Computed values

1T-HfS2 (P-3m1), Mg on Hf's site; DD-RSH-CAM; nearest-neighbor Mg-S distance (charge state 0): 2.41 angstrom; displacement of Mg from the lattice site in charge state 0: 0.45 angstrom; nearest-neighbor Mg-S distance (charge state -2): 2.58 angstrom; displacement of Mg from the lattice site in charge state -2: 0.00 angstrom